Computed values

amorphous HfO2 surface with 6.7 F atoms per nm², reaction [C6H7N]* + HfCl4 → [C6H7N]·HfCl4 at a full inhibitor layer of aniline (bound by aniline → aniline*; 3.3 per nm²), less one molecule per cell,, slab cell with a surface area of 1.19 nm²; r2SCAN+rVV10 (remark: not checked against measurements; one patch of a glass that a learned potential made; the slab has a lower form); transition-state energy referenced to the reactants at infinite separation: -0.18 eV; E_TS − E_IS, with the adsorbed state as initial state (IS): 1.19 eV; final-state energy with products adsorbed, relative to reactants at infinite separation: -0.61 eV; overall energy change of reaction from isolated reactants to isolated products: 0.64 eV